Q: What does r²SCAN ΔSCF on r²SCAN+rVV10 geometries give for a surface In atom (bonded to 5 O, and to O of the adsorbate; 1.2 Å below the adsorbate-free surface's top heavy atom; In-O 2.10 to 2.34 Å, In-adsorbate O 2.33 Å) beside intact adsorbed HCOOH on hydroxylated bixbyite In2O3(111), with 3.4 bridging OH per nm² (coverage 0.56 per nm²) (remark: at best metastable, as a reacted form is lower)?
A: The core-level In 3d5/2 binding-energy shift (relative to the substrate's own line) is 0.15 eV, the initial-state part of the In 3d5/2 shift (relative to the substrate's own line) is 0.00 eV and the final-state (screening) part of the In 3d5/2 shift (relative to the substrate's own line) is 0.15 eV.

Q: What does rev-vdW-DF2 give for the reaction Cu(dmap)* → Cu(CH3N(CH2)CH2CH(CH3)O)* + H* on Al/Cu-terminated θ-CuAl2(101) (dmap: 1-dimethylamino-2-propoxide) (remark: this method puts whole depositions too far uphill; the surface itself rearranges)?
A: The reaction energy (each species adsorbed separately) is 0.27 eV.

Q: What does RPBE ΔSCF on r²SCAN+rVV10 geometries give for a Cl atom (bonded to Al of the surface) of the adsorbed product of the step SiCl4 → SiCl3* + Cl* on bare Al(111) surface (coverage 0.91 per nm²) (remark: not checked against measurements; the product may have lower forms)?
A: The core-level Cl 2p3/2 binding-energy shift (relative to Cl bonded to Si in gaseous SiCl4, after adding the adsorbate-free surface's work function) is -4.59 eV.

Task: estimate the LAK on r²SCAN geometries result for an O atom (bonded to 2 In and 2 Zn; 3.28 Å from the defect) at interstitial H (charge +1; as a hydroxyl; nearest metals Zn at 2.4 Å, Zn at 2.4 Å, Zn at 2.5 Å, Zn at 2.6 Å and In at 2.6 Å) in amorphous InZnO_x (In/Zn = 1/2) (remark: such values missed their lab check; a learned potential made the glass; the sign means little, as η is near 1).
Answer: quadrupole coupling C_Q of ¹⁷O -1.47 MHz

Q: What does DFT-HSE06 give for the Be–Ca complex (Be_Ga–Ca_Ga) in β-gallium(III) oxide [C2/m, No. 12] (charge -1, spin 1/2, on the Ga site with 4 O at a mean 1.84 Å and the Ga site with 6 O at a mean 2.00 Å, about C1 symmetry, nucleus: Ca with 6 O at 2.15 to 2.35 Å, part of the defect, 2.33 Å from the atom with the most spin)?
A: The quadrupole coupling eQVzz/h of ⁴³Ca is -3.97 MHz, the field-gradient asymmetry η is 0.31, the net spin on the atom (in its Voronoi cell) is -0.001 electrons, the net s spin on the atom (in its PAW sphere) is -0.001 electrons and the net d spin on the atom (in its PAW sphere) is -0.001 electrons.

Task: estimate the DFT-HSE06 result for the Hf–H complex (Hf_Al–H_i) in wurtzite aluminum nitride (charge -1, spin 1/2, about C1 symmetry, nucleus: Al with 4 N at 1.87 to 1.90 Å, 5.25 Å from the atom with the most spin) (remark: rough, as it's sensitive to the k-mesh; the isotropic part lacks core polarization).
Answer: isotropic ²⁷Al hyperfine coupling a 31.8 MHz and axial ²⁷Al hyperfine coupling b (A∥ = a + 2b) 1.19 MHz

Q: What does HSE06 on r²SCAN geometries give for α-Ga2O3 (R-3c) containing 1.3×10²¹ cm⁻³ substitutional Nb on Ga sites (3.12% site fraction) (periodic array of neutral dopants, at the undoped r2SCAN lattice, no spin-orbit coupling) (remark: not checked against measurements)?
A: The calculated mean energy of the majority-spin Nb d level in the gap (above the valence band edge) is 4.21 eV, the calculated bottom of the majority-spin Nb d level in the gap (above the valence band edge) is 4.20 eV, the calculated top of the majority-spin Nb d level in the gap (above the valence band edge) is 4.22 eV, the filling of the majority-spin Nb d level in the gap is 100 % and the share on Nb of the majority-spin Nb d level in the gap is 80 %.

Task: estimate the r²SCAN+rVV10 on rev-vdW-DF2 geometries result for an ordered monolayer of the phosphonic acid C6H6F9O3P (R-PO(OH)2 → RPO3H* + H*, R = 1H,1H,2H,2H-perfluorohexyl, H* on a surface anion) on ZrO2(-111) (monoclinic, clean surface) (remark: this kind of calculation missed its lab check; at one density or more, protons moved, so the layer isn't quite the equation's product).
Answer: packing density with the lowest energy per molecule (out of 2.25 and 3.38) 2.25 molecules/nm²

Q: What does transition-state theory on r²SCAN+rVV10 give for the reaction F* + H* → HF(g) (recombinative desorption) at an adatom and the nearest rest atom (Ge-F and Ge-H) on otherwise clean Ge(111)-2×2 with adatoms (1.66 nm² cell) (remark: this method missed its lab check on barriers)?
A: The log10 of the rate constant of crossing the barrier in s⁻¹ (300 °C) is 1.8, the log10 of the rate constant of crossing the barrier in s⁻¹ (400 °C) is 3.5 and the log10 of the rate constant of crossing the barrier in s⁻¹ (500 °C) is 4.8.

Task: estimate the DLPNO-CCSD(T)/CBS//B3LYP-D4 plus ωB97M-V/SMD solvation result for Ge-Si bond oxidation in an aqueous medium with H2O2 as the oxidizing agent (SiGe represented by a GeH2(SiH3)-SiH3 cluster) (2 further explicit waters, etchant at 1 mol/L, multistep oxidation) (remark: this method missed its lab check; in ωB97M-V/SMD it lies below a neighboring minimum, so is no barrier from that side).
Answer: Gibbs energy of the first transition state relative to the separated reactants (Si-O forms and 2 H transfers, 25 °C) 131.2 kJ/mol

Q: What does LAK on r²SCAN geometries give for an O atom (bonded to 1 In, 1 Ga and 2 Zn at 1.88 to 2.29 Å) in amorphous In-Ga-Zn oxide (In:Ga:Zn = 5:1:6) (defect-free, quenched sample 6) (remark: such values missed their lab check; a learned potential made the glass; the sign means little, as η is near 1)?
A: The quadrupole coupling C_Q of ¹⁷O is -2.08 MHz.

Q: What does r²SCAN+rVV10 on rev-vdW-DF2 geometries give for an ordered monolayer of the phosphonic acid C4H11O3P (R-PO(OH)2 → RPO3H* + ½ H2, R = butyl) on clean ruthenium (10-10) surface (remark: this kind of calculation missed its lab check)?
A: The packing density with the lowest energy per molecule (out of 3.49 and 4.36) is 4.36 molecules/nm².

Q: What does RPBE//rev-vdW-DF2 give for the reaction Al(C2H5)3* → Al(C2H5)2* + C2H5* on Al-terminated RuAl(100) precovered with 11.2 F per nm² (1.07 nm² cell) (remark: the layer rearranges into a higher form than its reference, and a lower one may exist; any barrier to entering the layer is left out)?
A: The energy of the transition state relative to the gas-phase reactant is -0.11 eV.

Task: estimate the DFT-r2SCAN result for a Si dangling bond (backed by three Si, a centre of the Pb family) near the interface of SiO2 on strained Si0.75Ge0.25(110), lattice-matched in-plane to Si (0.7 Å into the Si0.75Ge0.25 from interface 2, total charge 0, reaction: Si-H + H′2 → Si-H′ + HH′) (remark: one path at one site in one model; the same calculation in HSE06 missed its lab check).
Answer: energy of the initial state relative to the neutral passivated site alone and H2 in the gas 0.60 eV, energy of the transition state relative to the neutral passivated site alone and H2 in the gas 2.99 eV and energy of the final state relative to the neutral passivated site alone and H2 in the gas 0.60 eV

Task: estimate the DFT-HSE06 result for the Ga–vacancy complex (Ga_Al–V_O) in θ-aluminum oxide (charge +1, spin 1/2, on the Al site with 4 O at a mean 1.77 Å and the O site with 3 Al at a mean 1.83 Å, about Cs symmetry, nucleus: O with 2 Al at 1.75 to 1.87 Å and 1 Ga at 1.83 Å, 1.83 Å from the atom with the most spin, mean of 2 alike) (remark: this charge is never the stable one).
Answer: principal ¹⁷O hyperfine value (smallest in size) -24.5 MHz, principal ¹⁷O hyperfine value (middle in size) -24.8 MHz, principal ¹⁷O hyperfine value (largest in size) -57.9 MHz and core-polarization part of the isotropic ¹⁷O hyperfine coupling 8.43 MHz

Q: What does RPBE on r²SCAN geometries give for a Cr dopant on a Si site in dinickel silicide [Pnma, No. 62] (rich limits set by the pure elements or spontaneous vacancies, ignoring other compounds) (remark: not checked against measurements)?
A: The solution energy (Ni-rich, Cr from bulk Cr) is 0.42 eV and the solution energy (Si-rich, Cr from bulk Cr) is 1.96 eV.

Task: estimate the harmonic transition-state theory on RPBE//rev-vdW-DF2 result for the reaction Ni(iPr-dad)2* → Ni(iPr-dad)* + iPr-dad* on Ni/Si-terminated NiSi(111) precovered with 0.6 iPr-dad per nm² (1.54 nm² cell, iPr-dad: 1,4-diisopropyl-1,4-diazabutadiene) (remark: the layer rearranges into a higher form than its reference, and a lower one may exist; any barrier to entering the layer is left out; DFT didn't follow the whole path; may be too fast, as any rise to the separated fragments isn't counted).
Answer: log10 of the reaction probability per collision from the gas (300 °C, if the layer doesn't block it) -32.1

Task: estimate the optB88-vdW on rev-vdW-DF2 geometries result for an ordered monolayer of the carboxylic acid C7HF5O2 (R-COOH → RCOO* + ½ H2, R = pentafluorophenyl) on clean platinum (111) surface (4.28 molecules per nm², 2 per cell) (remark: not checked against measurements; noisy by about 0.05 eV).
Answer: work function of the uncoated surface 5.99 eV

Q: What does LAK on r²SCAN geometries give for an O atom (bonded to 3 Ga and 1 Zn at 1.86 to 2.17 Å) in amorphous GaZnO_x (Ga/Zn = 2/1) (defect-free, quenched sample 6) (remark: such values missed their lab check; a learned potential made the glass)?
A: The quadrupole coupling C_Q of ¹⁷O is -1.81 MHz.

Task: estimate the B3LYP-D4/C-PCM with 12 explicit outer waters result for aqueous [Au(C2HO4)(H2O)3]²⁺ (square planar, singlet, ligand bound by 1 carboxyl O, protonated at carboxyl O; ligand, in any protonation state: oxalate) (remark: a species may have a lower form).
Answer: mean bond length from Au to the ligand's carboxyl O 2.003 Å, mean bond length from Au to water 2.003 Å, number of hydrogen bonds donated to the outer waters 7 and number of hydrogen bonds accepted from the outer waters 1

Task: estimate the r²SCAN molecular dynamics result for the recoil ejection of SO3 from the surface of monolayer MoS2 with 5.7 O per nm² added (kick along the outward normal to the group SO3 as a whole with ligands that it shared with its neighbours, which has 1 S-Mo, 1 S-O and 1 O-Mo bonds to the surface and whose S lies 1.18 Å below the highest atom, 1.40 nm² cell at 0 K, one trajectory after a recoil of 3.903 eV) (remark: may be off, as the trajectory didn't conserve energy well).
Answer: gain in potential energy (at 19.75 fs) 1.02 eV, gain in potential energy (at 43.72 fs) 1.48 eV, gain in potential energy (at 79.5 fs) 1.76 eV, gain in potential energy (at 118.5 fs) 2.27 eV and gain in potential energy (at 160.49 fs) 2.38 eV

Task: estimate the PBEsol on r²SCAN geometries result for an extra Ir atom in amorphous sp²-bonded BN (charge 0, mean over cells' lowest sites) (remark: not checked against measurements; the glass is a bond-switching model; the guest binds to a flaw of the glass in some cells; the glass settled further in some cells).
Answer: solution energy (against bulk Ir) 2.42 eV and solution energy (against a free Ir atom) -5.95 eV

Task: estimate the PBEsol on rescaled r²SCAN geometries result for a free-standing 0.47 nm thick (112) film of Al3Hf [I4/mmm] (D022 structure, 2 atomic layers, 300 K, current along [11-1]) (remark: not checked against measurements).
Answer: ballistic conductance per width (Fermi level shifted by -0.2 eV) 3.00 G₀/nm, ballistic conductance per width (Fermi level shifted by -0.1 eV) 2.40 G₀/nm, ballistic conductance per width (Fermi level shifted by +0.1 eV) 2.50 G₀/nm and ballistic conductance per width (Fermi level shifted by +0.2 eV) 2.68 G₀/nm

Task: estimate the DFT-r2SCAN result for an Al atom (bonded to 1 F at 1.95 Å and 8 Ti at 2.72 to 3.19 Å; bonded to the added F; in the electrode's outer plane) at F on O's site (1.8 Å into the amorphous HfO2 from the electrode's outer plane) in a stack of HfO2 (amorphous) contacted on both sides by Ti3AlC(001) (remark: one small model of the interface; the stack's own moments are left out).
Answer: Bader charge of Al (ground state) -0.57 e